| Compound | Space group | System | Theory | Lowest optical-branch frequency at the BZ center (negative for an imaginary mode) [cm^-1] |
|---|---|---|---|---|
| orthorhombic Ca<sub>2</sub>Sr<sub>2</sub>Sb<sub>2</sub>O | Imm2 | - | SevenNet-0 (machine-learned potential) | 48.89 |
| 1T-HfSe2 | P-3m1 | +1% biaxial strain in the (0001) plane, other dimensions held | PET-OMat-S+D3(BJ) (machine-learned potential) | 86.72 |
| orthorhombic AlOCl | Pmmn | under uniaxial strain of +2% in the [100] direction, other dimensions fixed | PBE+D3(BJ) | 119.3 |
| PbCl2 | - | sheet, on the lattice of PbBr2 | PBEsol | 75.57 |
| YSc5GaN7 | Cm | - | PET-OMAD-S+D3(BJ) (machine-learned potential) | 109.7 |
| orthorhombic Al<sub>2</sub>FeLa<sub>3</sub>O<sub>9</sub> | Cmmm | - | MACE-MPA-0 (machine-learned potential) | 24.93 |
| Ge2Si | Imm2 | at 8 GPa | PET-MAD-S 1.6 (machine-learned potential) | 83.87 |
| monoclinic Ta<sub>2</sub>NbV<sub>2</sub>C<sub>5</sub> | Cm | - | PET-MAD-S 1.6 (machine-learned potential) | 71.89 |